Simulation summary

crystal, space group, method, energy width ΔE of the hyperbolic window [eV], mean interband ε″ (800–2500 nm)
Ca2 Ga2 Ir1, C2/m, r²SCAN, 0.00, 30
In1 Pd4 Sn1 Zn2, P4/mmm, r²SCAN, 0.00, 5.8
Cu2 In7 La3, R-3m, r²SCAN, 0.00, 39
La1 Sn7 Y2, Cmmm, r²SCAN, 0.00, 55